Calculations on a neutral Ru vacancy in SrLaRu2Ge2 (space group P4mm) (24-atom cell) with HSE06 yield a density of states within about 0.4 eV of the Fermi level of 0.528 states/eV per atom. With BEEF-vdW, we obtain for NiSn (space group P6<sub>3</sub>/mmc) a density of states within about 0.4 eV of the Fermi level of 0.478 states/eV per atom. Calculations on the neutral cobalt vacancy in Hf<sub>2</sub>MnCo<sub>3</sub> (space group R-3m) (24-atom cell) with r2SCAN yield a density of states within about 0.4 eV of the Fermi level of 0.796 states/eV per atom, a spin polarisation near the Fermi level of -29.69 %, a net spin moment of the cell of 20.41 μB and a largest spin moment on one atom of 3.045 μB. With HISS, we obtain for a substitutional zirconium impurity at the barium site in Ba<sub>2</sub>Mg<sub>3</sub>Ag (space group R-3m) (1 in 8) a density of states within about 0.4 eV of the Fermi level of 0.706 states/eV per atom. With WC, we obtain for Fe<sub>4</sub>PdNi<sub>5</sub> (space group Pmmm) a density of states within about 0.4 eV of the Fermi level of 0.892 states/eV per atom, a spin polarisation near the Fermi level of -35.40 % and a largest spin moment on one atom of 2.720 μB. With HSE06, we obtain for Ti<sub>3</sub>C<sub>2</sub>N (space group C2/m) a density of states within about 0.4 eV of the Fermi level of 0.199 states/eV per atom. Calculations on the neutral oxygen vacancy (next to 1 Ta) in Ba<sub>2</sub>LaCo<sub>2</sub>TaO<sub>8</sub> (space group P4/mmm) (28-atom cell) with PBEsol yield a density of states within about 0.4 eV of the Fermi level of 0.431 states/eV per atom, a spin polarisation near the Fermi level of -75.05 %, a net spin moment of the cell of 6.549 μB and a largest spin moment on one atom of 2.119 μB. With r2SCAN, we obtain for a substitutional indium impurity at the scandium site in ScZr<sub>4</sub>N<sub>4</sub> (space group I4/m) (1 in 4) a density of states within about 0.4 eV of the Fermi level of 0.380 states/eV per atom. With r2SCAN, we obtain for Sc substituting for W in WP2 (space group C2/m) (8.33% Sc) (remark: doubtful: the average over energy may be far from the value at the Fermi level itself, and can even change the other way) a density of states within about 0.4 eV of the Fermi level of 0.300 states/eV per atom. Calculations on a substitutional antimony impurity at the silicon site in Co<sub>2</sub>ZnSi (space group Fm-3m) (1 in 8) with PBEsol (remark: doubtful: the average over energy may be far from the value at the Fermi level itself, and can even change the other way) yield a density of states within about 0.4 eV of the Fermi level of 0.609 states/eV per atom. With PBEsol, we obtain for Hf<sub>5</sub>TaC<sub>6</sub> (space group C2/m) a density of states within about 0.4 eV of the Fermi level of 0.176 states/eV per atom, a shear modulus (Hill average) of 205.8 GPa, a Young's modulus (Hill average) of 490.6 GPa, a Poisson's ratio (Hill average) of 0.192, a longitudinal speed of sound in a polycrystal of 6.385 km/s and a transverse speed of sound in a polycrystal of 3.942 km/s. Calculations on Fe<sub>2</sub>Pd<sub>3</sub>Ni<sub>7</sub> (space group Cmmm) with r2SCAN yield a density of states within about 0.4 eV of the Fermi level of 0.811 states/eV per atom, a spin polarisation near the Fermi level of -65.70 %, a largest spin moment on one atom of 3.360 μB and an energy of mixing from Fe5Ni7 and Pd5Ni7 in the Cmmm structure of -54.32 meV/atom. Calculations on neutral gallium on the magnesium site in Mg<sub>2</sub>AgGa<sub>8</sub> (space group P4/mmm) (33-atom cell) with MS-PBEl yield a density of states within about 0.4 eV of the Fermi level of 0.367 states/eV per atom. With r2SCAN, we obtain for Li<sub>3</sub>MgO (space group R-3m) a density of states within about 0.4 eV of the Fermi level of 0.394 states/eV per atom. With HSE06, we obtain for a neutral W-on-Se antisite (site 2 of 4) in NbWMo2Se8 (space group Imm2) (24-atom cell) a density of states within about 0.4 eV of the Fermi level of 0.338 states/eV per atom. With PBEsol, we obtain for Co<sub>2</sub>HfSiGe (space group Cmcm) (remark: doubtful: it relaxed to a cell whose proportions differ from the given one's by over 8%) a density of states within about 0.4 eV of the Fermi level of 0.616 states/eV per atom and an energy of mixing from Co2HfSi2 and Co2HfGe2 in the I4/mmm structure of 0.870 meV/atom. Calculations on the neutral carbon vacancy in antiperovskite Sm<sub>3</sub>AlC (40-atom cell) with PBEsol yield a density of states within about 0.4 eV of the Fermi level of 4.383 states/eV per atom, a spin polarisation near the Fermi level of 78.18 %, a net spin moment of the cell of 137 μB and a largest spin moment on one atom of 5.395 μB. With HSE06, we obtain for a neutral H interstitial in Y3PtGa3 (space group P-1) (28-atom cell) a density of states within about 0.4 eV of the Fermi level of 0.433 states/eV per atom. With r2SCAN+rVV10+SOC, we obtain for a substitutional iridium impurity at the cobalt site in HfFeCoGa (space group F-43m) (1 in 8) a density of states within about 0.4 eV of the Fermi level of 0.274 states/eV per atom. With HSE12, we obtain for the neutral hafnium vacancy in HfZrGe<sub>2</sub>As<sub>2</sub> (space group P4mm) (24-atom cell) a density of states within about 0.4 eV of the Fermi level of 0.352 states/eV per atom. With PBEsol, we obtain for a substitutional vanadium impurity at the silicon site in TaSi<sub>2</sub> (tantalum disilicide) (space group P3<sub>2</sub>12) (1 in 18) a density of states within about 0.4 eV of the Fermi level of 0.354 states/eV per atom. Calculations on La<sub>2</sub>Ir<sub>4</sub>ZnGe<sub>3</sub> (space group P-4m2) with optB88-vdW yield a density of states within about 0.4 eV of the Fermi level of 0.538 states/eV per atom. With HSE06, we obtain for a substitutional lead impurity at the antimony site in Zr<sub>5</sub>Sb<sub>3</sub>S (space group P6<sub>3</sub>/mcm) (1 in 12) a density of states within about 0.4 eV of the Fermi level of 0.447 states/eV per atom. Calculations on In<sub>4</sub>SbAs<sub>3</sub>Sn<sub>4</sub>S<sub>4</sub> (space group R3m) with r2SCAN yield a density of states within about 0.4 eV of the Fermi level of 0.118 states/eV per atom and an energy of mixing from InSbSnS and InAsSnS in the R3m structure of 2.342 meV/atom. Calculations on Fe substituting for V (site 2 of 3) in NbV3O8 (space group Cm) (11.1% Fe) with HSE06 yield a density of states within about 0.4 eV of the Fermi level of 0.000 states/eV per atom, a net spin moment of the cell of 15 μB and a largest spin moment on one atom of 4.085 μB. Calculations on Sc<sub>4</sub>Si<sub>3</sub> (space group I-43d) with HSE03 yield a density of states within about 0.4 eV of the Fermi level of 0.396 states/eV per atom. Calculations on the neutral tin vacancy (next to 6 Ag, 2 In and 4 Sn) in Au<sub>2</sub>Ag<sub>7</sub>InSn<sub>2</sub> (space group Amm2) (36-atom cell) with HSE06 (remark: doubtful) yield a density of states within about 0.4 eV of the Fermi level of 0.203 states/eV per atom. With r2SCAN+SOC, we obtain for a substitutional yttrium impurity at the calcium site (6-fold site) in Ca<sub>3</sub>Cu<sub>2</sub> (space group P4/mbm) (1 in 18) a density of states within about 0.4 eV of the Fermi level of 0.661 states/eV per atom. With PBEsol, we obtain for the neutral niobium vacancy (site 1 of 3) in Nb<sub>3</sub>WV<sub>2</sub>C<sub>6</sub> (space group Pm) (24-atom cell) a density of states within about 0.4 eV of the Fermi level of 0.404 states/eV per atom. With mBEEF, we obtain for a neutral Hf vacancy in Y2HfRh2 (space group P4/mbm) (30-atom cell) a density of states within about 0.4 eV of the Fermi level of 0.697 states/eV per atom. With LDA, we obtain for Al substituting for Co in L12 TaCo3 (space group Pm-3m) (1 in 24) a density of states within about 0.4 eV of the Fermi level of 1.050 states/eV per atom. With PBEsol, we obtain for a substitutional gold impurity at the copper site in CuAl<sub>2</sub>O<sub>4</sub> (copper aluminate) (space group I4<sub>1</sub>/amd) (1 in 4) a density of states within about 0.4 eV of the Fermi level of 0.506 states/eV per atom, a spin polarisation near the Fermi level of -51.61 %, a net spin moment of the cell of 3.823 μB and a largest spin moment on one atom of 0.645 μB.